Task: estimate the hybrid DFT (HSE06) result for a K dopant on a Rb site in RbH2SeI (Pmma) (site fraction 1/8) (remark: doubtful).
Answer: length of lattice vector c 6.694 Å and volume change per atom -0.483 %

Q: What does DFT (r2SCAN) give for Pd substituting for Ni (12-fold site) in MgNi3 (P-4m2) (11.1% Pd)?
A: The length of lattice vector c is 6.728 Å, the avg. dopant–NN distance (12 neighbors) is 2.621 Å and the volume change per atom is 4.674 %.